TlTm₂SCl₅ (P1̄, triclinic) by PBE → ρ_calc 4.60 g/cm^3, energy above the lowest-energy combination of other phases -1 meV atom⁻¹
MnFeCo (Pnma) by r2SCAN → ρ_calc 7.66 g/cm^3, cohesive energy of the solid 4.24 eV atom⁻¹, DOS at EF 0.55 per eV per atom
antiperovskite Ca3BiN (Pm-3m) by r2SCAN+rVV10 → ρ_calc 4.95 g/cm^3, cohesive energy of the solid 4.05 eV atom⁻¹
HfMoO₄(TeO₃) (P1, triclinic) by r2SCAN+D4 → ρ_calc 5.08 g/cm^3, energy above the lowest-energy combination of other phases 25 meV atom⁻¹
lead metastannate (PbSnO₃) (R3c, rhombohedral) by r2SCAN → ρ_calc 9.10 g/cm^3, energy above the lowest-energy combination of other phases 62 meV atom⁻¹, cohesive energy of the solid 4.50 eV atom⁻¹ [measured: PbSnO3 (phase not stated): density 8.1 g/cm³]
CsNaBiSb (P2₁2₁2₁, orthorhombic) by r2SCAN+rVV10 → ρ_calc 4.89 g/cm^3, energy above the lowest-energy combination of other phases 38 meV atom⁻¹, cohesive energy of the solid 2.28 eV atom⁻¹
KAsS₂ (P2₁2₁2₁, orthorhombic) by r2SCAN → ρ_calc 2.60 g/cm^3, energy above the lowest-energy combination of other phases 47 meV atom⁻¹, cohesive energy of the solid 3.13 eV atom⁻¹
YbCoGa5 (P4/mmm) by r2SCAN → ρ_calc 8.33 g/cm^3, energy above the lowest-energy combination of other phases -15 meV atom⁻¹, cohesive energy of the solid 3.41 eV atom⁻¹, DOS at EF 0.39 per eV per atom